{"compound": "amorphous InGaZnO4 of low density (5.53 g/cm³)", "system": "O atom (bonded to 4 In; 3.42 Å from the defect) at an O vacancy holding two H (charge +2; as one H on metal and a hydroxyl; the missing O was bonded to 2 In and 2 Zn; nearest metals In at 1.9 Å, In at 2.1 Å, Zn at 2.4 Å, Zn at 3.1 Å and Ga at 3.6 Å)", "method": "DFT-r2SCAN", "remark": "not checked against measurements; a learned potential made the glass; without the cell's charged background, about 0.2 eV higher per unit of positive charge; with the core hole its sign may differ", "O 1s binding energy shift in the initial-state approximation, relative to the O mean in the pristine film [eV]": 0.24, "initial-state O 1s core-level binding energy shift relative to the same atom in the defect-free structure [eV]": 0.46}
{"compound": "α-quartz SiO2", "space_group": "P3221", "system": "Ge on Si's site next to interstitial O, charge +1, spin 1/2, about C1 symmetry, nucleus: Si with 4 O at 1.57 to 1.76 Å, 2.47 Å from the atom with the most spin", "method": "DFT-HSE06", "atomic spin population (Voronoi partitioning) [electrons]": -0.002, "local s-channel spin population (PAW-sphere projection) [electrons]": -0.001, "spin-up minus spin-down p occupation in the atom's PAW sphere [electrons]": -0.002}
{"compound": "orthorhombic Ni3Lu2Si5", "space_group": "No. 72", "system": "r2SCAN-relaxed structure, c < a < b", "method": "DFT-PBEsol", "areal ballistic conductance for transport normal to the (001) plane [×10¹⁵ S/m²]": 0.351, "areal ballistic conductance for transport normal to the (100) plane [×10¹⁵ S/m²]": 0.255, "areal ballistic conductance for transport normal to the (010) plane [×10¹⁵ S/m²]": 0.327, "areal ballistic conductance for transport normal to the (110) plane [×10¹⁵ S/m²]": 0.292, "areal ballistic conductance for transport normal to the (101) plane [×10¹⁵ S/m²]": 0.328, "areal ballistic conductance for transport normal to the (011) plane [×10¹⁵ S/m²]": 0.350}
{"compound": "WC", "space_group": "P-6m2", "system": "free-standing 0.61 nm diameter [0001] nanowire, 8 atoms per repeat, as W4C4", "method": "RPBE on rescaled r²SCAN geometries", "remark": "partly reconstructed from the ideal cut; functionals differ widely on its moments", "g(EF), electronic density of states per atom at the Fermi level [states/(eV atom)]": 0.440}
{"compound": "Si", "system": "S_{Si}–S_{Si} complex, charge +2, atom: S with 3 Si at 2.29 Å, part of the defect", "method": "PBEsol ΔSCF on r²SCAN geometries", "remark": "such values missed their lab check, which had only other elements; one k-point can split like atoms by about 0.3 eV; less sure, as charge may have moved towards the hole", "S 2p XPS chemical shift vs. S on the Si site (q = 0) [eV]": 0.55}
{"compound": "elementary step HCOOH* + O* → HCOO* + OH* on Ru(10-11)", "method": "optB88-vdW//rev-vdW-DF2", "remark": "the same calculation in rev-vdW-DF2 missed its lab check", "activation energy relative to the separately adsorbed reactants [eV]": 0.11}
{"compound": "MoOF* → MoF* + O* on Mo(110) precovered with 8.9 C/nm²", "system": "lateral cell area: 1.12 nm²", "method": "r²SCAN+rVV10//rev-vdW-DF2", "remark": "the same calculation in rev-vdW-DF2 missed its lab check on clean surfaces' barriers; the surface itself rearranges; the layer rearranges into a higher form than its reference, and a lower one may exist; the layer has a lower arrangement that the search missed; may include a further rebuilding of the surface", "reverse activation energy relative to the separately adsorbed products [eV]": 1.30}
{"compound": "Si–Si bond scission by HF2⁻ in water for the silicon model cluster SiH2F–SiH3", "system": "microsolvated by 3 extra waters, 1 mol/L etchant, associative route, not the most favorable path found", "method": "PBE0-D3(BJ)/SMD//B3LYP-D4", "remark": "this method missed its lab check; rough, as a constrained structure stands in for a saddle", "ΔG‡ at 25 °C (maximum rise in G from the reactants or any prior minimum) [kJ/mol]": 74.7}
{"compound": "cubic HfO2 (111) slab model (space group P-43m, 4 cation layers, no substrate)", "system": "no adsorbates, symmetry imposed", "method": "LDA on r²SCAN+rVV10 geometries", "remark": "not checked against measurements", "relative energy of the parent bulk polymorph, referenced to bulk monoclinic P21/c [meV per cation]": 127.7}
{"compound": "SiMe2(NMe2)2 adsorbed on hydroxylated hexagonal La2O3(0001), with 10.0 OH per nm²", "system": "coverage 0.83 per nm², intact", "method": "HSE06-D3//r²SCAN+rVV10", "remark": "not checked against measurements; one of several forms of this termination; the surface is metastable, as it has a lower form", "E_ads (negative for stable adsorption) [eV]": -1.12}
{"compound": "an isolated pair of neutral H and Ca atoms", "system": "lowest electronic state found, positive if the Ca end is positive", "method": "scalar-relativistic r²SCAN", "dipole at 0.25 Å internuclear separation [D]": 0.48, "dipole at 0.3 Å internuclear separation [D]": 0.27, "dipole at 0.35 Å internuclear separation [D]": 0.21, "dipole at 0.4 Å internuclear separation [D]": 0.28, "dipole at 0.45 Å internuclear separation [D]": 0.44, "dipole at 0.5 Å internuclear separation [D]": 0.66}
{"compound": "YNiGe3", "space_group": "Cmmm", "system": "r2SCAN structure, axes a < c < b", "method": "DFT-HSE06", "areal ballistic conductance for transport normal to the (111) plane [×10¹⁵ S/m²]": 0.394}